Simulation summary

We ran rev-vdW-DF2 on the band of the O-H stretch of hydrogen-bonded OH bonded to Si (one mode per cell) at the reacting site after the step O-SiMe3* + WF6 → O-WF5* + SiMe3F (earlier: SiMe3(NMe2) binds at O-H and loses NMe2 as HNMe2) on (101)-oriented alpha-cristobalite SiO2 with 4.9 Q3 Si-OH surface sites per nm² (supercell cross-section 1.6 nm²) (remark: not checked against measurements; the product may have lower forms) and found that its infrared intensity (per cell, field normal to the surface) is 44 km/mol. When the band of the Si-Si stretch of SiH2 bonded to two Si (mixed with the Si-Si stretch of SiH3 bonded to Si; one mode per cell) at the reacting site after the step Si2H6(g) → Si2H5* + H* (at two neighbouring top atoms (bare Si and bare Si)) on (111)-oriented silicon with hydrogen surface termination outside the reaction site (supercell cross-section 1.2 nm²) is calculated with rev-vdW-DF2 (remark: not checked against measurements; the product may have lower forms), the infrared intensity (per cell, field normal to the surface) is 0.1 km/mol. We ran DFT (PBEsol) on the band of the scissor of NH2 bonded to Si (2 modes per cell) at the reacting site after the step N-H* + Ru(EtCp)(dmpd) → N-Ru(EtCp)* + Hdmpd (dmpd = 2,4-dimethylpentadienyl) on β-Si3N4(0001) covered with NH2 (6.0 nm⁻²) and NH (6.0 nm⁻²) (supercell cross-section 1.5 nm²) (remark: not checked against measurements; the product may have lower forms; rough, from few k-points) and found that its infrared intensity (per cell, summed over both in-plane directions) is 5.3 km/mol.